Computed values

| Compound | Symmetry | System | Method | Remark | Surface energy γ [J/m2] |
|---|---|---|---|---|---|
| ZrCuGa | Pnma | (100) surface, 12.9 Å film | PET-OMat-S (machine-learned potential) | - | 1.88 |
| monoclinic fergusonite LuNbO$_{4}$(110) surface | - | 9.3 Å thick film | MACE-MPA-0 (machine-learned potential) | - | 1.10 |
| ZrPd$_{2}$Ag(110) surface | P4/mmm, tetragonal | 4.8 Å thick film | HSE | doubtful: it includes the strain energy of another functional's geometry | 1.28 |
| SrAl$_{2}$As$_{2}$(11$\bar{2}$0) surface | P6$_{3}$/mmc, hexagonal | 6.0 Å thick film | GGA-PBEsol | - | 0.85 |
| PdIn2 | Fm-3m | (111) surface, 14.7 Å film | r²SCAN | - | 0.82 |
| TaNb$_{2}$W$_{8}$(001) surface | C2/m, monoclinic | 6.9 Å thick film | r²SCAN | - | 3.67 |
| TaNbW$_{4}$(11$\bar{2}$0) surface | P$\bar{3}$m1, trigonal | 6.8 Å thick film | MACE-MPA-0 (machine-learned potential) | - | 2.96 |
| CaPd2Sn | P63/mmc | (10-10) surface, 7.9 Å film | r²SCAN+D3(BJ)-ATM | - | 1.36 |
| BaIr(11$\bar{2}$0) surface | P6$_{3}$/mmc, hexagonal | 5.3 Å thick film | r²SCAN+SOC | doubtful: it includes the strain energy of another functional's geometry | 0.56 |
| Mg$_{2}$Cd$_{3}$S$_{5}$(11$\bar{2}$0) surface | R$\bar{3}$m, rhombohedral | 7.5 Å thick film | DFT-LDA | doubtful: it includes the strain energy of another functional's geometry | 0.85 |
| Ag$_{2}$Cu$_{7}$Al$_{3}$(010) surface | Imm2, orthorhombic | 16.6 Å thick film | r²SCAN+D3(BJ)-ATM | - | 2.05 |
| VB$_{3}$(11$\bar{2}$0) surface | R$\bar{3}$m, rhombohedral | 4.4 Å thick film | r²SCAN | - | 3.22 |
| Au$_{2}$AgIn$_{2}$(010) surface | Pmmn, orthorhombic | 9.3 Å thick film | HSE | doubtful: it includes the strain energy of another functional's geometry | 0.68 |
| Ag$_{2}$SnSe$_{3}$(010) surface | Imm2, orthorhombic | 12.6 Å thick film | GGA-PBEsol | - | 0.22 |
| Au$_{5}$BiS$_{4}$(100) surface | P$\bar{1}$, triclinic | 4.0 Å thick film | GGA-PBEsol | - | 0.32 |
| NiAl6 | R-3 | (0001) surface, 11.2 Å film | HSE | doubtful: it includes the strain energy of another functional's geometry | 0.85 |